## SiH₄* → SiH₃* + H* on Ru(101̄5) precovered with 5.9 Si/nm², lateral cell area: 1.35 nm²
r²SCAN+rVV10//rev-vdW-DF2 results
remark: the same calculation in rev-vdW-DF2 missed its lab check on clean surfaces' barriers; no saddle was found on the path
proposed-path peak energy vs. separately adsorbed products: 1.25 eV
peak energy of the proposed reaction pathway with respect to the gaseous reactant: -2.25 eV